NbTi5 [P-62m] | DFT-r2SCAN | E_form 0.04 eV atom⁻¹
MoSr2O4 [I4/mmm] | r2SCAN+U | E_form -2.77 eV atom⁻¹
Li2Mn3CrO8 [C2/m] | DFT-r2SCAN | E_form -2.23 eV atom⁻¹
BaThTi2O6 [Pmc21] | r2SCAN+U | E_form -3.48 eV atom⁻¹
Cs3MgBr5 [I4/mcm] | r2SCAN+rVV10 | E_form -1.96 eV atom⁻¹
paraelectric h-FeLuO3 | r2SCAN+rVV10 | E_form -2.81 eV atom⁻¹
EuCa3N2I2 [Pm] | DFT-r2SCAN | E_form -1.37 eV atom⁻¹
NaBiSe2 [Fd-3m] | DFT-PBE | E_form -0.74 eV atom⁻¹
Rb2OsO4 [P-62m] | DFT-r2SCAN | E_form -1.52 eV atom⁻¹
Tl2NiMnCl6 [P4/mmm] | r2SCAN+U+rVV10 | E_form -1.26 eV atom⁻¹
PdCs2O2 [Cmcm] | DFT-PBE | E_form -0.91 eV atom⁻¹
Sn2IrRhTa2 [I-42d] | DFT-r2SCAN | E_form -0.57 eV atom⁻¹
TcPbO3 [R-3c] | DFT-r2SCAN | E_form -1.50 eV atom⁻¹
perovskite potassium trifluorocuprate(II) [I4/mcm] | HSE06+D3 | E_form -2.33 eV atom⁻¹
AuPtCr2 [I4/mmm] | DFT-PBE | E_form -0.10 eV atom⁻¹
Mn3NaO4 [I-4] | r2SCAN+U | E_form -1.88 eV atom⁻¹